Computed values

Formula  Space group  Case  Method  Remark  Result
TiN  Fm-3m  under a constant hydrostatic tension of 2 GPa, in shear on (110) along [1-10], other stresses relaxed, stress and strain counted from the hydrostatic state  DFT (r2SCAN)  past the first instability in r2SCAN  ε⊥ (normal to the slip plane) at shear strain γ = 14% 2.7 %; ε⊥ (normal to the slip plane) at shear strain γ = 17.5% 4.2 %; ε⊥ (normal to the slip plane) at shear strain γ = 21% 6.0 %; ε⊥ (normal to the slip plane) at shear strain γ = 24.5% 7.9 %
InGaZnO₄ in a low-density amorphous state at 5.53 g/cm³  -  O atom (bonded to 1 In, 1 Ga and 1 Zn at 1.79 to 2.10 Å), defect-free, quenched sample 8  LAK on r2SCAN geometries  such values missed their lab check; a learned potential made the glass  ¹⁷O C_Q 3.70 MHz
free-standing (100) slab of polar orthorhombic (Pca21) HfO₂ with 6 cation layers  -  polar axis c, with 1 HF taken up on each face per 25 Å² cell  LDA on r2SCAN+rVV10 geometries  not checked against measurements; sensitive to the arrangement of H  absolute value of the vacuum-level discontinuity across the film 0.00 eV
wurtzite aluminum nitride  -  Ge substitutional on N, net spin 0 μB at charge +5 and 1 μB at charge +4  HISS  one charge is never the lowest (negative U); an unsure charge correction; such values missed their lab check  Franck–Condon relaxation energy in charge state +5 after a vertical transition from charge state +4 1.96 eV; Franck–Condon relaxation energy in charge state +4 after a vertical transition from charge state +5 1.69 eV
gas-phase dissociative ionization e⁻ + AlMe2(NMe2) → AlMe(NMe2)⁺ + CH3 + 2 e⁻  -  -  CCSD(T)//ωB97X-D3(BJ)  not checked against measurements  0 K thermochemical limit for the reaction 9.83 eV
rutile-type TiO₂ with 2 substitutional Y on the Ti sublattice and 1 vacancy on the O sublattice per 12-formula-unit cell  -  lowest arrangement found, stress-free, space group P1  r2SCAN+rVV10  not checked against measurements; the rutile cell can't hold a distortion that may lower it  effective co-ordination number of titanium 5.1; maximum Ti displacement from the ideal position 0.43 Å; maximum O displacement from the ideal position 0.36 Å
alpha-quartz silicon dioxide  P3₂21  interstitial Pt atom, charge -1, spin 1/2, about C1 symmetry, nucleus: O with 2 Si at 1.60 to 1.86 Å and 1 Pt at 2.35 Å, 2.35 Å from the atom with the most spin  hybrid DFT (HSE06)  this charge is never the stable one  ¹⁷O principal hyperfine coupling constant (smallest in magnitude) -74.4 MHz; ¹⁷O HFC principal value Aii (second largest in magnitude) -75.1 MHz; oxygen-17 hyperfine interaction tensor eigenvalue farthest from zero -169 MHz; core-polarisation term of the isotropic ¹⁷O HFCC 25.3 MHz
amorphous In-Ga-Zn oxide (In:Ga:Zn = 1:1:2)  -  In atom (neighbours O at 2.09, 2.11, 2.30 and 2.37 Å; nearest metal Zn at 3.02 Å; 1.94 Å from the defect) with the most spin in its sphere at an O vacancy holding one H (charge 0; as H on metal; the missing O was bonded to 2 In and 2 Zn; nearest metals In at 1.9 Å, Zn at 2.0 Å, Zn at 2.2 Å, In at 2.7 Å and Zn at 3.5 Å)  LAK on r2SCAN geometries  a learned potential made the glass; this form is never the stable one in HSE06  Ns↑ − Ns↓ in the atom's PAW sphere 0.196 electrons; p-electron spin moment of the atom within its PAW sphere 0.119 electrons; nd↑ − nd↓ in the atom's PAW sphere -0.007 electrons